Task: estimate the DD-PBE0 on HSE06 geometries result for a vacancy–hydrogen defect pair (V_{Al}–H_{i}) in alpha-alumina (0 charge state, S = 1, near-C1 symmetry) (remark: the ground state is unsure).
Answer: net spin magnetization summed over all Al sites -0.03 electrons, net spin magnetization summed over all H sites 0.00 electrons and net spin magnetization summed over all O sites 2.03 electrons